Computed values

compound & space group & method & result & experimental value \\
\hline
Cs$_{4}$K$_{2}$(O$_{2}$)$_{3}$ & Immm & HSE06, on r2SCAN's cells & HSE06 gap's slope with pressure 111.3 meV per GPa & - \\
BaZn$_{2}$Al$_{2}$ & I4/mmm & DFT (r2SCAN) & bulk modulus 53 GPa & - \\
BeSiO3 & C2221 & hybrid DFT (HSE06) & computed least direct gap 8.08 eV & - \\
SrPtP & P63/mmc & DFT (r2SCAN) & volume 22.0 Å³/atom & - \\
PrNiO3 & Pnma & DFT (r2SCAN) & density 7.38 g/cm³; energy above competing phases -109 meV/atom; states at Fermi level 0.11 per eV per atom & - \\
CaLa2Ru & Pnma & DFT (r2SCAN) & volume 31.9 Å³/atom & - \\
CoCrO$_{2}$(OH)$_{2}$ & Pmc2$_{1}$ & DFT (r2SCAN) & formation energy -1.56 eV/atom & - \\
SrZr$_{2}$N$_{2}$Br$_{4}$ & P2$_{1}$/m & r2SCAN+rVV10 & volume 26.5 Å³/atom & - \\
LiCr$_{2}$As$_{2}$ & P$\bar{4}$m2 & DFT (r2SCAN) & largest atomic moment 3.40 μB; magnetisation 0.83 T; size of the spin polarisation at Fermi level 100 %; lead of parallel spins over the best other order 220 meV per magnetic atom & - \\
KLiBeF$_{4}$ & P6$_{3}$ & G0W0 from r2SCAN & computed excess of the least direct gap over the band gap by G0W0, before the exciton 0.08 eV & - \\
NiAs-type LaI & - & r2SCAN+rVV10 & formation energy -1.29 eV/atom & - \\
H2Si2O3 & R-3 & r2SCAN+rVV10 & density 2.09 g/cm³; energy above competing phases 35 meV/atom; cohesive energy 5.20 eV/atom & density = 1.88 g/cm³ (293 K) \\